ordered SrSe0.8Te0.2 in I4/m by r2SCAN => lattice parameter a 10.06 angstrom, cell length c 6.383 angstrom, calculated density 4.528 g/cm^3, ⟨dNN⟩ 3.117 angstrom